First-principles data

With LDA + Kubo-Greenwood on PBEsol geometries, we obtain for a random distribution of aluminum vacancies in cubic CoAl (Pm-3m) (11.8 per 100 lattice sites, or 24% of the Al sites, begun with parallel moments, atoms at rest, averaged over directions) (remark: over 15% unsure, as the sampled cells differ; not fully relaxed) a residual resistivity of one spin channel alone (spin parallel to the starting moments) of 150 μΩ cm and a residual resistivity of one spin channel alone (spin antiparallel to the starting moments) of 210 μΩ cm.